Rb<sub>2</sub>PdTe<sub>2</sub>(1 0 0) surface (space group Immm, no. 71), 5.9 Å thick / rev-vdW-DF2 (remark: doubtful: it includes the strain energy of another functional's geometry) / surface energy per unit area 0.58 J/m^2
InAlPAs (space group P3m1), (11-20) surface, 4.1 Å film / MACE-MPA-0 (machine-learned potential) / surface energy per unit area 0.43 J/m^2
RuCoNi(11-20) surface (space group P3m1, no. 156), 3.9 Å thick / MACE-MPA-0 (machine-learned potential) / surface energy per unit area 2.40 J/m^2
NbWO4 (space group Cmmm), (010) surface, 3.6 Å film / PET-OMAD-S (machine-learned potential) / surface energy per unit area 1.39 J/m^2
ruthenium oxide(0 0 1) surface (space group P4<sub>2</sub>/mnm, no. 136), 4.6 Å thick / vdW-DF-C09 (remark: doubtful: it includes the strain energy of another functional's geometry) / surface energy per unit area 2.59 J/m^2
copper germanium selenide(0 1 0) surface (space group Cc, no. 9), 5.9 Å thick / PET-MAD-S 1.6 (machine-learned potential) / surface energy per unit area 0.37 J/m^2
CoAuSi<sub>2</sub>(1 0 0) surface (space group Pmn2<sub>1</sub>, no. 31), 10.5 Å thick / BLYP (remark: doubtful: it includes the strain energy of another functional's geometry) / surface energy per unit area 0.70 J/m^2
Mg5In (space group P-62m), (10-10) surface, 4.8 Å film / PBEsol / surface energy per unit area 0.81 J/m^2
InGaAlBSb<sub>4</sub>(0 1 0) surface (space group Cm, no. 8), 8.5 Å thick / PET-MAD-S 1.6 (machine-learned potential) / surface energy per unit area 0.42 J/m^2
ordered NiGe<sub>0.5</sub>Si<sub>0.5</sub>(0 0 1) surface (space group P2<sub>1</sub>, no. 4), 9.4 Å thick / PET-OMat-S (machine-learned potential) / surface energy per unit area 0.74 J/m^2
Ti2ZrCN2 (space group I4mm), (110) surface, 6.5 Å film / r2SCAN / surface energy per unit area 1.51 J/m^2
half-Heusler yttrium platinum antimonide(1 1 0) surface, 6.9 Å thick / PBEsol / surface energy per unit area 1.31 J/m^2
AgCo3 (space group Pm-3m), (111) surface, 6.4 Å film / EAM (force field) / surface energy per unit area 1.48 J/m^2
L10 iron platinum(1 1 0) surface (space group P4/mmm, no. 123), 5.7 Å thick / PET-OMat-S (machine-learned potential) / surface energy per unit area 2.21 J/m^2
Cs2Se (space group Pnma), (001) surface, 21.4 Å film / r2SCAN / surface energy per unit area 0.19 J/m^2
TlIn2P3 (space group P3m1), (11-20) surface, 8.4 Å film / PBEsol / surface energy per unit area 0.60 J/m^2
GeSc<sub>2</sub>SeTe<sub>3</sub>(0 1 0) surface (space group Imm2, no. 44), 8.6 Å thick / rVV10 (remark: doubtful: it includes the strain energy of another functional's geometry) / surface energy per unit area 0.44 J/m^2
MgGeO<sub>2</sub>(0 0 1) surface (space group Pnma, no. 62), 15.1 Å thick / PBEsol / surface energy per unit area 0.53 J/m^2
zincblende aluminium phosphide(1 1 0) surface, 7.7 Å thick / r2SCAN+D3(BJ) (remark: doubtful: it includes the strain energy of another functional's geometry) / surface energy per unit area 1.17 J/m^2
layered hexagonal aluminium nitride(11-20) surface (space group P6<sub>3</sub>/mmc, no. 194), 9.9 Å thick / PBE (remark: doubtful: it includes the strain energy of another functional's geometry) / surface energy per unit area 2.01 J/m^2
NbWMo (space group Fmm2), (010) surface, 9.1 Å film / PBEsol (remark: doubtful: it includes the strain energy of another functional's geometry) / surface energy per unit area 3.07 J/m^2
SnGeO4 (space group Cmmm), (010) surface, 6.6 Å film / LAK (remark: doubtful: it includes the strain energy of another functional's geometry) / surface energy per unit area 1.18 J/m^2
ordered Hg<sub>0.5</sub>Zn<sub>0.5</sub>S(11-20) surface (space group R3m, no. 160), 4.0 Å thick / PET-OMat-S (machine-learned potential) / surface energy per unit area 0.17 J/m^2
CdSnPAs(11-20) surface (space group R3m, no. 160), 4.2 Å thick / LDA (remark: doubtful: it includes the strain energy of another functional's geometry) / surface energy per unit area 0.54 J/m^2
CoPtSi<sub>2</sub>(1 0 0) surface (space group Pmn2<sub>1</sub>, no. 31), 6.8 Å thick / r2SCAN (remark: doubtful: it includes the strain energy of another functional's geometry) / surface energy per unit area 2.10 J/m^2
Ta<sub>2</sub>NbP<sub>3</sub>(10-10) surface (space group P-62m, no. 189), 14.8 Å thick / PET-OMat-S (machine-learned potential) / surface energy per unit area 2.36 J/m^2
rutile vanadium(IV) oxide(0 0 1) surface, 4.3 Å thick / PBE / surface energy per unit area 1.43 J/m^2
InC(0001) surface (space group P6<sub>3</sub>/mmc, no. 194), 5.0 Å thick / PET-MAD-S 1.6 (machine-learned potential) / surface energy per unit area 0.60 J/m^2
nickel monosilicide(0 0 1) surface (space group Pmmn, no. 59), 9.4 Å thick / RPBE / surface energy per unit area 1.82 J/m^2
B2 cobalt monoaluminide(1 1 0) surface, 10.0 Å thick / LDA / surface energy per unit area 2.54 J/m^2
FeSi-type cobalt monosilicide(0 0 1) surface, 13.2 Å thick / LAK (remark: doubtful: it includes the strain energy of another functional's geometry) / surface energy per unit area 1.92 J/m^2
Pt<sub>2</sub>Pd<sub>3</sub>(0 1 0) surface (space group Immm, no. 71), 7.9 Å thick / PBEsol / surface energy per unit area 2.17 J/m^2